{"formula": "KP3", "sg": "I4/mcm", "xc": "r2SCAN", "density ρ [g/cm³]": 1.767, "mean NN distance [Å]": 2.342, "unit cell dimension a [Å]": 7.710, "c [Å]": 8.348, "mean bond length between the K site and its 8 nearest neighbours [Å]": 3.520}
{"formula": "As2C2MoTi3", "sg": "P3m1", "xc": "r2SCAN", "density ρ [g/cm³]": 6.509, "mean NN distance [Å]": 2.273, "unit cell dimension a [Å]": 3.215, "c [Å]": 11.78, "mean bond length between the Mo site and its 3 nearest neighbours [Å]": 2.174}
{"formula": "CuMoNiTi3", "sg": "I4/mmm", "xc": "r2SCAN", "density ρ [g/cm³]": 6.915, "mean NN distance [Å]": 2.632, "unit cell dimension a [Å]": 4.427, "c [Å]": 17.73, "average nearest-neighbor distance around Cu (CN = 14) [Å]": 2.827, "average nearest-neighbor distance around Ni (CN = 14) [Å]": 2.835}
{"formula": "Cu2Al5", "sg": "C2/m", "xc": "r2SCAN", "density ρ [g/cm³]": 4.277, "mean NN distance [Å]": 2.698, "unit cell dimension a [Å]": 8.654, "unit-cell edge length b [Å]": 3.833, "c [Å]": 6.182, "∠(a, c) of the conventional cell [degrees]": 97.25}
{"formula": "Ba2O6TaTi", "sg": "P4/mmm", "xc": "r2SCAN", "density ρ [g/cm³]": 7.465, "mean NN distance [Å]": 2.173, "unit cell dimension a [Å]": 4.052, "c [Å]": 8.122, "mean bond length between the Ti site and its 6 nearest neighbours [Å]": 2.036}
{"formula": "In2PAs", "sg": "C2/m", "xc": "r2SCAN", "density ρ [g/cm³]": 5.085, "mean NN distance [Å]": 2.458, "unit cell dimension a [Å]": 14.30, "unit-cell edge length b [Å]": 4.236, "c [Å]": 7.341, "∠(a, c) of the conventional cell [degrees]": 99.81}
{"formula": "InTiZnZr", "sg": "P4mm", "xc": "r2SCAN", "density ρ [g/cm³]": 7.134, "mean NN distance [Å]": 2.848, "unit cell dimension a [Å]": 2.996, "c [Å]": 8.282, "mean bond length between the Zr site and its 12 nearest neighbours [Å]": 3.029}
{"formula": "O6SnV2", "sg": "C2/c", "xc": "r2SCAN", "density ρ [g/cm³]": 5.146, "mean NN distance [Å]": 1.763, "unit cell dimension a [Å]": 16.20, "unit-cell edge length b [Å]": 4.624, "c [Å]": 5.463, "∠(a, c) of the conventional cell [degrees]": 93.10}
{"formula": "Au2Bi2CsKRb2", "sg": "Pm", "xc": "r2SCAN", "density ρ [g/cm³]": 6.000, "mean NN distance [Å]": 3.175, "unit cell dimension a [Å]": 6.513, "unit-cell edge length b [Å]": 7.141, "c [Å]": 7.330, "∠(a, c) of the conventional cell [degrees]": 110.4}
{"formula": "Au4Cs3Na", "sg": "Pm-3m", "xc": "HSE06", "density ρ [g/cm³]": 5.355, "mean NN distance [Å]": 3.606, "unit cell dimension a [Å]": 7.212, "mean bond length between the Na site and its 6 nearest neighbours [Å]": 3.606}
{"formula": "Cu3Ni2Pt2Ru", "sg": "Fmmm", "xc": "r2SCAN", "density ρ [g/cm³]": 13.24, "mean NN distance [Å]": 2.587, "unit cell dimension a [Å]": 7.179, "unit-cell edge length b [Å]": 7.453, "c [Å]": 7.496, "average nearest-neighbor distance around Cu (CN = 12) [Å]": 2.608}
{"formula": "Mg2O3Zn", "sg": "Cmcm", "xc": "PBEsol", "density ρ [g/cm³]": 4.023, "mean NN distance [Å]": 2.002, "unit cell dimension a [Å]": 10.44, "unit-cell edge length b [Å]": 6.024, "c [Å]": 4.253, "mean bond length between the Mg site and its 5 nearest neighbours [Å]": 2.054}
{"formula": "Cd3MgSSeTe2", "sg": "Pm", "xc": "HSE06", "density ρ [g/cm³]": 4.940, "mean NN distance [Å]": 2.622, "unit cell dimension a [Å]": 7.644, "unit-cell edge length b [Å]": 4.429, "c [Å]": 7.653, "∠(a, c) of the conventional cell [degrees]": 109.3}
{"formula": "AgO6Sb3", "sg": "P2/m", "xc": "PBEsol", "density ρ [g/cm³]": 6.343, "mean NN distance [Å]": 2.081, "unit-cell edge length b [Å]": 5.216, "c [Å]": 6.938, "∠(a, c) of the conventional cell [degrees]": 90.56, "average first-shell bond length around the Sb site [Å]": 2.296}
{"formula": "Mo3STe5", "sg": "P3m1", "xc": "r2SCAN+rVV10", "density ρ [g/cm³]": 7.256, "mean NN distance [Å]": 2.663, "unit cell dimension a [Å]": 3.467, "c [Å]": 21.06, "average first-shell bond length around the Mo site [Å]": 2.665}
{"formula": "Si8TaTi3", "sg": "C222", "xc": "r2SCAN", "density ρ [g/cm³]": 5.405, "mean NN distance [Å]": 2.530, "unit cell dimension a [Å]": 8.250, "unit-cell edge length b [Å]": 8.544, "c [Å]": 4.788, "average nearest-neighbor distance around Ti (CN = 10) [Å]": 2.672}
{"formula": "MgLaPt2Zn2", "sg": "P-3m1", "xc": "r2SCAN", "density ρ [g/cm³]": 9.841, "mean NN distance [Å]": 2.709, "unit cell dimension a [Å]": 4.400, "c [Å]": 6.886, "mean bond length between the Pt site and its 10 nearest neighbours [Å]": 2.880}
{"formula": "EuIr2Ge2", "sg": "I4/mmm", "experiment": "a = 4.172, c = 10.543 Å (CeAl2Ga2 type)", "xc": "PBEsol", "density ρ [g/cm³]": 12.67, "mean NN distance [Å]": 2.601, "unit cell dimension a [Å]": 4.138, "c [Å]": 10.44, "mean bond length between the Eu site and its 16 nearest neighbours [Å]": 3.265}
{"formula": "MnPbY", "sg": "P6_3/mmc", "xc": "r2SCAN", "density ρ [g/cm³]": 8.147, "mean NN distance [Å]": 2.969, "unit cell dimension a [Å]": 4.852, "c [Å]": 7.019, "mean bond length between the Y site and its 14 nearest neighbours [Å]": 3.335}
{"formula": "Sb2Se2ICl", "sg": "C2/m", "xc": "r2SCAN+D3(BJ)", "density ρ [g/cm³]": 5.079, "mean NN distance [Å]": 2.838, "unit cell dimension a [Å]": 26.44, "unit-cell edge length b [Å]": 4.066, "c [Å]": 6.962, "∠(a, c) of the conventional cell [degrees]": 99.93}
{"formula": "In3Sn2", "sg": "P-3m1", "xc": "r2SCAN", "density ρ [g/cm³]": 6.654, "mean NN distance [Å]": 3.029, "unit cell dimension a [Å]": 4.634, "c [Å]": 7.807, "mean bond length between the Sn site and its 7 nearest neighbours [Å]": 3.082}
{"formula": "HgCd4SSe4", "sg": "R3m", "xc": "HSE06", "density ρ [g/cm³]": 5.845, "mean NN distance [Å]": 2.627, "unit cell dimension a [Å]": 4.313, "c [Å]": 52.82, "mean bond length between the Cd site and its 4 nearest neighbours [Å]": 2.637}
{"formula": "AgCs3Rb2Sb2", "sg": "R-3m", "xc": "r2SCAN", "density ρ [g/cm³]": 4.351, "mean NN distance [Å]": 3.392, "unit cell dimension a [Å]": 6.376, "c [Å]": 29.95, "mean bond length between the Ag site and its 2 nearest neighbours [Å]": 2.690}
{"formula": "Sr2FeWO6", "sg": "Fm-3m", "xc": "r2SCAN", "density ρ [g/cm³]": 6.840, "mean NN distance [Å]": 2.113, "unit cell dimension a [Å]": 7.916, "mean bond length between the Sr site and its 12 nearest neighbours [Å]": 2.799}